Compound	Space group	System	Functional	Remark	Result
ordered Zr0.5Ti1.5VC3	C2/m	-	DFT (r2SCAN)	-	mean density of states in a window of roughly ±0.4 eV centred on EF 0.347 states/eV per atom
Al2GaPN2	C2	-	optB88-vdW	-	mean density of states in a window of roughly ±0.4 eV centred on EF 0.110 states/eV per atom
Ag3SiTe4	Pmn21	-	hybrid DFT (HSE06)	-	mean density of states in a window of roughly ±0.4 eV centred on EF 0.416 states/eV per atom
VWPt6	P-6m2	neutral H interstitial, 24-atom cell	DFT (r2SCAN)	-	mean density of states in a window of roughly ±0.4 eV centred on EF 0.702 states/eV per atom
LaYNi4Sn2	P-6m2	Cu substituting for Ni (next to 1 La, 4 Ni, 3 Sn and 3 Y), 1 in 16	DFT (r2SCAN)	-	mean density of states in a window of roughly ±0.4 eV centred on EF 0.692 states/eV per atom
Ti3AlCN MAX phase	P-3m1	-	optPBE-vdW	-	mean density of states in a window of roughly ±0.4 eV centred on EF 0.425 states/eV per atom
CaRh2	Fd-3m	neutral Rh vacancy, 24-atom cell	optB88-vdW	-	mean density of states in a window of roughly ±0.4 eV centred on EF 1.001 states/eV per atom
α-molybdenum diboride	P6/mmm	Zr-on-Mo substitution, 1/18 substitution	hybrid DFT (HSE06)	-	mean density of states in a window of roughly ±0.4 eV centred on EF 0.385 states/eV per atom
MgPd2Ga	P4/mmm	-	hybrid DFT (HSE06)	-	mean density of states in a window of roughly ±0.4 eV centred on EF 0.345 states/eV per atom
titanium trialuminide (TiAl3)	I4/mmm	Mg-on-Ti substitution (site 1 of 2), with 25% magnesium	DFT-PBEsol	-	mean density of states in a window of roughly ±0.4 eV centred on EF 0.439 states/eV per atom
Y3LuSi4	Cm	-	rev-vdW-DF2	-	mean density of states in a window of roughly ±0.4 eV centred on EF 0.569 states/eV per atom
Ta3Ru4Al	R-3m	-	HISS	-	mean density of states in a window of roughly ±0.4 eV centred on EF 0.523 states/eV per atom
SrSnZnSb2	Cmc21	-	DFT-PBEsol	-	mean density of states in a window of roughly ±0.4 eV centred on EF 0.192 states/eV per atom
RhIn5	I4/mcm	-	vdW-DF-cx	-	mean density of states in a window of roughly ±0.4 eV centred on EF 0.412 states/eV per atom
Hf3Fe8Sn	Cm	Mn substituting for Fe (site 2 of 4), 1 in 24	GAM	-	mean density of states in a window of roughly ±0.4 eV centred on EF 0.643 states/eV per atom; spin polarization around the Fermi energy -18.87 %; cell spin magnetic moment 47.46 μB; largest single-site spin moment (m_max) 2.352 μB
ordered TiVGe0.5Si0.5	P4mm	Mo-on-vanadium substitution, 1/8 substitution	rev-vdW-DF2	-	mean density of states in a window of roughly ±0.4 eV centred on EF 0.587 states/eV per atom
Y3MnAl3Si2	P-62m	-	hybrid DFT (HSE06)	not the ground state	mean density of states in a window of roughly ±0.4 eV centred on EF 0.343 states/eV per atom; spin polarization around the Fermi energy 3.41 %; largest single-site spin moment (m_max) 3.872 μB
Sc2Pd2Ag	P4/mbm	neutral Sc vacancy, 30-atom cell	DFT-PBEsol	-	mean density of states in a window of roughly ±0.4 eV centred on EF 0.575 states/eV per atom
Y4ScSe7	Cm	neutral vacancy on the Y sublattice (site 1 of 4), 36 atoms per supercell	SOGGA	-	mean density of states in a window of roughly ±0.4 eV centred on EF 0.056 states/eV per atom
La2Cu3ZnAl4	P-4m2	neutral vacancy on the Al sublattice (site 3 of 3), 30 atoms per supercell	DFT (r2SCAN)	-	mean density of states in a window of roughly ±0.4 eV centred on EF 0.583 states/eV per atom
Sc5RuAu4	P4/mmm	Lu substituting for Sc (site 1 of 3), 5% Lu	HSE12	doubtful: the k-mesh, or the interpolation on it, may be too coarse	mean density of states in a window of roughly ±0.4 eV centred on EF 0.439 states/eV per atom
Ta2NbSi3C6	P3m1	-	hybrid DFT (HSE06)	-	mean density of states in a window of roughly ±0.4 eV centred on EF 0.159 states/eV per atom
Heusler HfAu2In	-	-	r²SCAN+SOC	-	mean density of states in a window of roughly ±0.4 eV centred on EF 0.298 states/eV per atom
YBiSe	P4/nmm	S-on-Se substitution, with 25% sulfur	AM05	doubtful: the k-mesh, or the interpolation on it, may be too coarse	mean density of states in a window of roughly ±0.4 eV centred on EF 0.226 states/eV per atom
alpha-Ta2C	P-3m1	Lu substituting for Ta, 1 in 18	r²SCAN+D3(BJ)-ATM	-	mean density of states in a window of roughly ±0.4 eV centred on EF 0.329 states/eV per atom
RhPd2In4	I4/mmm	-	DFT-PBEsol	-	mean density of states in a window of roughly ±0.4 eV centred on EF 0.480 states/eV per atom
Mo3B2	P4/mbm	Cl substituting for B, 1 in 12	DFT (r2SCAN)	-	mean density of states in a window of roughly ±0.4 eV centred on EF 0.539 states/eV per atom
Ba2Pt2Ga2SnPbGe2	C2	-	hybrid DFT (HSE06)	-	mean density of states in a window of roughly ±0.4 eV centred on EF 0.299 states/eV per atom; mixing enthalpy with respect to Aem2 BaPtGaSnGe and Aem2 BaPtGaPbGe 2.449 meV atom⁻¹
InAuNiSn	P3m1	neutral In interstitial, 36-atom cell	DFT-PBEsol	-	mean density of states in a window of roughly ±0.4 eV centred on EF 0.432 states/eV per atom
Hf3Rh3Ni2B	P-62m	neutral vacancy on the Ni sublattice, 27 atoms per supercell	hybrid DFT (HSE06)	-	mean density of states in a window of roughly ±0.4 eV centred on EF 0.284 states/eV per atom
MgLa2Ni3Sb4	P-4m2	neutral Ni on the Sb site (site 3 of 3), 30 atoms per supercell	HSE12s	-	mean density of states in a window of roughly ±0.4 eV centred on EF 0.302 states/eV per atom
HfTi5C3	C2/m	neutral vacancy on the C sublattice (site 4 of 4), 36 atoms per supercell	DFT (r2SCAN)	-	mean density of states in a window of roughly ±0.4 eV centred on EF 0.665 states/eV per atom